- a-InGaZnO (In:Ga:Zn = 1:2:1), defectless: HSE06 on r2SCAN geometries (remark: such values missed their lab check, which had only other elements; a learned potential made the glass) ¹¹⁵In ⟨abs(C_Q)⟩ (mean over 8 quenched cells) 223 MHz, ¹¹⁵In NMR quadrupolar coupling C_Q (mean absolute value, minimum over 8 melt-quench models) 205 MHz, mean absolute C_Q(¹¹⁵In), max. of 8 quenched samples 252 MHz, 1σ inter-sample scatter of the mean ¹¹⁵In NQCC magnitude, C_Q, over 8 quenched models 17 MHz